Simulation summary

NbNi2 in Fd-3m, No. 227, Ti_{Nb} defect, 1 out of 8 by DFT (PBEsol) => lattice parameter a 6.692 Å, average nearest-neighbor distance at the 16-coordinate dopant site 2.795 Å, volume change per atom -0.426 %